Be8Cd15O24Ru (010) (P1) / r2SCAN meta-GGA (remark: may be polar) / surface energy: 0.88 J/m²
Ba5Co5O14 (01-11) (P-3m1) / r2SCAN meta-GGA (remark: may be polar) / surface energy: 0.91 J/m²
chalcopyrite N2NaP (100) / r2SCAN meta-GGA / surface energy: 1.76 J/m²
CuPt-ordered AlAs2Ga (01-18) (R3m) / r2SCAN+rVV10 / surface energy: 0.92 J/m²
O8Ti4V (001) (P1) / r2SCAN+U+rVV10 / surface energy: 1.03 J/m²
La2Pd3Ga2 (Cmcm), (112) surface / r2SCAN meta-GGA / surface energy: 0.95 J/m²
Cu2AlSe3 (Cc), (100) surface / r2SCAN meta-GGA / surface energy: 0.50 J/m²
Hf3NZr6 (041) (Cmc2_1) / r2SCAN meta-GGA / surface energy: 1.97 J/m²
Zr3SnN2 (P63/mmc), (10-11) surface / r2SCAN meta-GGA / surface energy: 1.59 J/m²
K2Si4O9 (P-1), (011) surface / r2SCAN meta-GGA / surface energy: 0.44 J/m²
Cu7Hf6Zn16 (110) (Fm-3m) / r2SCAN+rVV10 / surface energy: 1.97 J/m²
Co4Ir (231) (I4/m) / r2SCAN meta-GGA / surface energy: 2.41 J/m²
AuCo8Ge8Te7 (010) (P1) / r2SCAN meta-GGA / surface energy: 0.77 J/m²
AgCa2O6Sb (010) (P2_1/m) / r2SCAN+rVV10 / surface energy: 1.37 J/m²
C16RhSi15 (021) (Cm) / r2SCAN meta-GGA (remark: may be polar) / surface energy: 2.52 J/m²
O32PdSn7W8 (110) (C2) / r2SCAN meta-GGA / surface energy: 0.41 J/m²
LaO24Sr8Zr7 (001) (P-1) / r2SCAN meta-GGA / surface energy: 1.01 J/m²
Pd3S4Sm (111) (Pm-3n) / r2SCAN meta-GGA / surface energy: 0.88 J/m²
MgO40Si8Zn15 (11-1) (P1) / r2SCAN meta-GGA (remark: may be polar) / surface energy: 1.06 J/m²
AgHf2 (321) (I4/mcm) / r2SCAN+rVV10 / surface energy: 1.84 J/m²
Zr2IrGa8 (P4/mmm), (112) surface / r2SCAN meta-GGA / surface energy: 1.00 J/m²
Hf3NbO (111) (Pm-3m) / r2SCAN meta-GGA / surface energy: 2.00 J/m²
AlInO3 (10-12) (P6_3/mmc) / r2SCAN+rVV10 / surface energy: 1.69 J/m²
weberite-type Ba2O7U2 (110) / r2SCAN meta-GGA / surface energy: 0.85 J/m²
C6TiV5 (131) (C2/m) / r2SCAN meta-GGA / surface energy: 1.43 J/m²
F48GaNa8Ni8Tl7 (10-10) (P312) / r2SCAN meta-GGA (remark: may be polar) / surface energy: 0.73 J/m²
GaNb3 (100) (P4_2/n) / DFT (PBEsol) / surface energy: 2.29 J/m²
MAX-phase Cr2GaN (10-10) / r2SCAN meta-GGA / surface energy: 1.48 J/m²
Sn2Te3 (Pnma), (001) surface / r2SCAN+rVV10 (remark: perhaps lowered by a distortion) / surface energy: 0.40 J/m²
Ba2Ti3O8 (C2/m), (31-1) surface / r2SCAN meta-GGA / surface energy: 0.42 J/m²
BaSrHfZrO6 (F-43m), (211) surface / r2SCAN meta-GGA / surface energy: 1.52 J/m²
B2FeRh3Ru2Ti2 (111) (Pbam) / r2SCAN meta-GGA / surface energy: 2.84 J/m²